Crystal & Symmetry & Method & Result \\
\hline
La$_{2}$MgFe$_{2}$ & Cmmm, orthorhombic & r2SCAN & 5d orbital population per La atom (occupied states) 2.6; normalized first moment of the occupied La 5d projected density of states about E$_{F}$ -1.66 eV; 4f orbital population per La atom (occupied states) 0.2; normalized first moment of the occupied La 4f projected density of states about E$_{F}$ -1.11 eV; 3d orbital population per Fe atom (occupied states) 6.7; normalized first moment of the occupied Fe 3d projected density of states about E$_{F}$ -2.56 eV \\
Na$_{2}$LiGaI$_{4}$ & P2/m, monoclinic & r2SCAN+rVV10 & 4s orbital population per Ga atom (occupied states) 2.0; band center ε_4s − E$_{VBM}$ of occupied Ga states -3.33 eV; 4p orbital population per Ga atom (occupied states) 1.1; 5p orbital population per I atom (occupied states) 5.5; band center ε_5p − E$_{VBM}$ of occupied I states -2.19 eV \\
MoNi2Pd & Pmmm & r2SCAN & 4d orbital population per Mo atom (occupied states) 5.3; normalized first moment of the occupied Mo 4d projected density of states about E$_{F}$ -3.18 eV; 3d orbital population per Ni atom (occupied states) 8.8; normalized first moment of the occupied Ni 3d projected density of states about E$_{F}$ -2.05 eV; 4d orbital population per Pd atom (occupied states) 9.3; normalized first moment of the occupied Pd 4d projected density of states about E$_{F}$ -3.62 eV \\
Y$_{5}$RuCu$_{4}$ & P4/mmm, tetragonal & r2SCAN & 4d orbital population per Y atom (occupied states) 2.2; normalized first moment of the occupied Y 4d projected density of states about E$_{F}$ -2.01 eV; 4d orbital population per Ru atom (occupied states) 7.5; normalized first moment of the occupied Ru 4d projected density of states about E$_{F}$ -1.78 eV; 3d orbital population per Cu atom (occupied states) 9.7; normalized first moment of the occupied Cu 3d projected density of states about E$_{F}$ -3.17 eV \\
NaSrCd$_{2}$F$_{8}$ & Pmmm, orthorhombic & r2SCAN & 4d orbital population per Cd atom (occupied states) 9.9; normalized first moment of the occupied Cd 4d projected density of states about E$_{F}$ -4.90 eV; 2p orbital population per F atom (occupied states) 5.7; normalized first moment of the occupied F 2p projected density of states about E$_{F}$ -1.45 eV \\
ordered MgSiAs$_{1.5}$P$_{0.5}$ & C2, monoclinic & r2SCAN & 3p orbital population per Si atom (occupied states) 2.4; 4s orbital population per As atom (occupied states) 1.6; band center ε_4s − E$_{VBM}$ of occupied As states -10.46 eV; 4p orbital population per As atom (occupied states) 4.1; band center ε_4p − E$_{VBM}$ of occupied As states -2.28 eV; 3p orbital population per P atom (occupied states) 4.2 \\
AcGaOS$_{2}$ & Pbcm, orthorhombic & r2SCAN & 4s orbital population per Ga atom (occupied states) 0.7; band center ε_4s − E$_{VBM}$ of occupied Ga states -7.25 eV; 4p orbital population per Ga atom (occupied states) 1.1; band center ε_4p − E$_{VBM}$ of occupied Ga states -4.90 eV; 6d orbital population per Ac atom (occupied states) 1.4; band center ε_6d − E$_{VBM}$ of occupied Ac states -3.16 eV \\
RbNi(CO$_{3}$)$_{2}$ & C2/c, monoclinic & r2SCAN+U & 4p orbital population per Rb atom (occupied states) 6.0; normalized first moment of the occupied Rb 4p projected density of states about E$_{F}$ -8.76 eV; 3d orbital population per Ni atom (occupied states) 8.1; normalized first moment of the occupied Ni 3d projected density of states about E$_{F}$ -2.93 eV; 2p orbital population per C atom (occupied states) 1.4; normalized first moment of the occupied C 2p projected density of states about E$_{F}$ -6.17 eV \\
RbTlHfS3 & P21/m & r2SCAN+rVV10 & 3p orbital population per S atom (occupied states) 4.8; band center ε_3p − E$_{VBM}$ of occupied S states -2.31 eV \\
La$_{2}$Ni$_{3}$Al$_{9}$ & C2/c, monoclinic & r2SCAN & 3p orbital population per Al atom (occupied states) 2.1; normalized first moment of the occupied Al 3p projected density of states about E$_{F}$ -3.84 eV \\
K3Ta(O2)4 & I-42m & r2SCAN & 3p orbital population per K atom (occupied states) 6.0; band center ε_3p − E$_{VBM}$ of occupied K states -12.11 eV; 5d orbital population per Ta atom (occupied states) 2.2; band center ε_5d − E$_{VBM}$ of occupied Ta states -3.77 eV; 2p orbital population per O atom (occupied states) 4.5; band center ε_2p − E$_{VBM}$ of occupied O states -3.31 eV \\
Ag$_{5}$In$_{6}$ & C2/m, monoclinic & r2SCAN & 4d orbital population per Ag atom (occupied states) 9.8; normalized first moment of the occupied Ag 4d projected density of states about E$_{F}$ -5.12 eV; 5s orbital population per In atom (occupied states) 1.3; normalized first moment of the occupied In 5s projected density of states about E$_{F}$ -5.24 eV; 5p orbital population per In atom (occupied states) 2.1; normalized first moment of the occupied In 5p projected density of states about E$_{F}$ -3.50 eV \\
YMg$_{3}$Zn$_{8}$ & P3m1, trigonal & r2SCAN & 4d orbital population per Y atom (occupied states) 3.1; normalized first moment of the occupied Y 4d projected density of states about E$_{F}$ -2.17 eV; 3d orbital population per Zn atom (occupied states) 10; normalized first moment of the occupied Zn 3d projected density of states about E$_{F}$ -7.72 eV \\
Sc6IrBi2 & P-62m & r2SCAN & 3d orbital population per Sc atom (occupied states) 1.8; normalized first moment of the occupied Sc 3d projected density of states about E$_{F}$ -1.79 eV; 5d orbital population per Ir atom (occupied states) 8.0; normalized first moment of the occupied Ir 5d projected density of states about E$_{F}$ -3.09 eV; 6s orbital population per Bi atom (occupied states) 1.7; normalized first moment of the occupied Bi 6s projected density of states about E$_{F}$ -11.64 eV \\
La$_{2}$Pt$_{7}$Al$_{12}$ & P$\bar{6}$, hexagonal & r2SCAN & 3p orbital population per Al atom (occupied states) 2.1; normalized first moment of the occupied Al 3p projected density of states about E$_{F}$ -4.03 eV \\
Ti$_{8}$CoCu$_{3}$ & P4/mmm, tetragonal & r2SCAN & 3d orbital population per Ti atom (occupied states) 3.0; normalized first moment of the occupied Ti 3d projected density of states about E$_{F}$ -1.43 eV; 3d orbital population per Co atom (occupied states) 7.8; normalized first moment of the occupied Co 3d projected density of states about E$_{F}$ -2.39 eV; 3d orbital population per Cu atom (occupied states) 9.7; normalized first moment of the occupied Cu 3d projected density of states about E$_{F}$ -3.52 eV \\
TbPdZn & P$\bar{6}$2m, hexagonal & r2SCAN & 5d orbital population per Tb atom (occupied states) 2.3; normalized first moment of the occupied Tb 5d projected density of states about E$_{F}$ -2.41 eV; 4d orbital population per Pd atom (occupied states) 9.4; normalized first moment of the occupied Pd 4d projected density of states about E$_{F}$ -3.57 eV; 3d orbital population per Zn atom (occupied states) 10; normalized first moment of the occupied Zn 3d projected density of states about E$_{F}$ -7.29 eV \\
Fr$_{4}$ZnAs$_{2}$ & R$\bar{3}$m, rhombohedral & r2SCAN+rVV10 & 3d orbital population per Zn atom (occupied states) 10; band center ε_3d − E$_{VBM}$ of occupied Zn states -6.79 eV; 4s orbital population per As atom (occupied states) 1.8; band center ε_4s − E$_{VBM}$ of occupied As states -9.38 eV; 4p orbital population per As atom (occupied states) 4.7; band center ε_4p − E$_{VBM}$ of occupied As states -0.89 eV \\
Cs$_{2}$HgGeTe$_{4}$ & I$\bar{4}$2m, tetragonal & r2SCAN+rVV10 & 5p orbital population per Cs atom (occupied states) 6.0; band center ε_5p − E$_{VBM}$ of occupied Cs states -8.41 eV; 5d orbital population per Hg atom (occupied states) 10; band center ε_5d − E$_{VBM}$ of occupied Hg states -6.41 eV; 4s orbital population per Ge atom (occupied states) 1.4; band center ε_4s − E$_{VBM}$ of occupied Ge states -8.95 eV \\
Th6Mn23-type Lu$_{6}$Fe$_{23}$ & - & r2SCAN & 5d orbital population per Lu atom (occupied states) 2.4; normalized first moment of the occupied Lu 5d projected density of states about E$_{F}$ -2.03 eV; 4f orbital population per Lu atom (occupied states) 14; normalized first moment of the occupied Lu 4f projected density of states about E$_{F}$ -4.17 eV; 3d orbital population per Fe atom (occupied states) 6.7; normalized first moment of the occupied Fe 3d projected density of states about E$_{F}$ -2.39 eV \\
Ba$_{2}$ThPuO$_{6}$ & C2/m, monoclinic & r2SCAN+U & 5p orbital population per Ba atom (occupied states) 5.9; band center ε_5p − E$_{VBM}$ of occupied Ba states -12.01 eV; 6d orbital population per Th atom (occupied states) 1.5; band center ε_6d − E$_{VBM}$ of occupied Th states -3.40 eV; 5f orbital population per Th atom (occupied states) 0.7; band center ε_5f − E$_{VBM}$ of occupied Th states -2.37 eV \\
OsO$_{3}$F$_{2}$ (osmium trioxide difluoride) & P2$_{1}$/c, monoclinic & r2SCAN+rVV10 & 5d orbital population per Os atom (occupied states) 4.5; band center ε_5d − E$_{VBM}$ of occupied Os states -5.18 eV; 2p orbital population per O atom (occupied states) 4.4; band center ε_2p − E$_{VBM}$ of occupied O states -2.09 eV; 2p orbital population per F atom (occupied states) 5.5; band center ε_2p − E$_{VBM}$ of occupied F states -2.36 eV \\
Sc$_{3}$NbAl$_{8}$ & R3m, rhombohedral & r2SCAN & 3d orbital population per Sc atom (occupied states) 1.9; normalized first moment of the occupied Sc 3d projected density of states about E$_{F}$ -1.59 eV; 4d orbital population per Nb atom (occupied states) 4.4; normalized first moment of the occupied Nb 4d projected density of states about E$_{F}$ -1.69 eV; 3p orbital population per Al atom (occupied states) 2.4; normalized first moment of the occupied Al 3p projected density of states about E$_{F}$ -3.69 eV \\
Cs$_{2}$Re$_{2}$S$_{5}$ & R$\bar{3}$c, rhombohedral & r2SCAN+rVV10 & 5p orbital population per Cs atom (occupied states) 6.0; band center ε_5p − E$_{VBM}$ of occupied Cs states -8.61 eV; 5d orbital population per Re atom (occupied states) 5.5; band center ε_5d − E$_{VBM}$ of occupied Re states -4.08 eV; 3p orbital population per S atom (occupied states) 4.6; band center ε_3p − E$_{VBM}$ of occupied S states -3.66 eV \\